First-principles data

At the r2SCAN ΔSCF level, the nearest metal to an H on metal at an O vacancy holding two H (charge +2) in amorphous oxide of Ga and Zn in the atomic ratio 5:1 (remark: not checked against measurements; a learned potential made the glass) shows a 1σ scatter in ΔEB(Ga 2p) over 8 sites where the atom is Ga of 0.24 eV.